Calculated properties

CuMn<sub>2</sub>Ge<sub>2</sub> (space group #13); GGA-PBEsol; lattice parameter a: 3.975 Å; length of lattice vector b: 6.685 Å; c lattice constant: 4.962 Å
Mn<sub>3</sub>Co<sub>2</sub> (space group #15); PBEsol+DMFT; largest long-lived d-shell local moment in the paramagnetic state: 0.542 Bohr magnetons; highest instantaneous on-site magnetic moment of the d electrons: 2.131 Bohr magnetons; quasiparticle mass enhancement: 1.587
ReSTe (space group #2), two-dimensional structure, 3-layer-thick film; LDA; electron affinity χ: 4.31 eV
B2 TiCo (space group Pm-3m), Lu substituting for Ti, 1 in 16; r²SCAN; lattice parameter a: 3.007 Å; ⟨d⟩ from the doped site to its 8 NNs: 2.700 Å; relative change in volume per atom: 1.959 %
Nb<sub>5</sub>TiC<sub>6</sub> (space group #12), neutral missing carbon atom (site 2 of 2), 36-atom supercell; r2SCAN+SOC; N(E) within ~0.4 eV of E<sub>F</sub>: 0.329 states/eV per atom
Y<sub>2</sub>Rh<sub>2</sub>Zn(100) (space group #15), d<sub>slab</sub> = 14.3 Å; PET-OMat-S (machine-learned potential); surface energy γ: 1.18 J m-2
trigonal BaSi2 (space group P-3m1), Sc substituting for Ba, 16.7% Sc; HSE; N(E) within ~0.4 eV of E<sub>F</sub>: 0.208 states/eV per atom
ordered Hf<sub>0.25</sub>Zr<sub>0.5</sub>Ti<sub>0.25</sub>N(11-20) (space group #187), d<sub>slab</sub> = 4.6 Å; HISS; calculated energy gap: 0.00 eV
SrAgAl<sub>6</sub> (space group #123), neutral missing strontium atom, 32-atom supercell, elemental reference states; rSCAN (remark: doubtful: it includes the strain energy of another functional's geometry); E<sub>f</sub>: 2.95 eV
Cd3Zn4Te7 (space group P1), In substituting for Cd (site 2 of 3), 1 in 6; GGA-PBEsol; calculated widest gap in the density of states around E<sub>F</sub>: 0.660 eV; calculated energy gap between occupied and unoccupied states: 0.000 eV
PdCrO<sub>4</sub>(110) (space group #109), d<sub>slab</sub> = 8.9 Å; LDA; net magnetic moment μ: 0.15 μB/atom
ordered W<sub>0.4</sub>Mo<sub>0.6</sub>Se<sub>2</sub>, two-dimensional structure; r²SCAN; lattice parameter a: 3.318 Å; length of lattice vector b: 28.74 Å; vertical distance between the top and bottom atoms: 3.317 Å